DFT results

La<sub>2</sub>Ni<sub>6</sub>Al [P-3m1] by r2SCAN → states at the Fermi level per eV per atom of its element (La 5d) 0.24, states at the Fermi level per eV per atom of its element (La 4f) 0.035, states at the Fermi level per eV per atom of its element (Ni 3d) 0.23, states at the Fermi level per eV per atom of its element (Al 3p) 0.26
Ta6V7 [R-3m] by r2SCAN → calculated band gap 0.0 eV
Y<sub>3</sub>Au<sub>4</sub>Ga<sub>7</sub> [C2/m] by r2SCAN → reflectance (450 nm) 55 %, reflectance (550 nm) 62 %, reflectance (633 nm) 66 %, reflectance (650 nm) 67 %
NaOsBr6 [C2/c] by HSE06 → calculated band gap 1.4 eV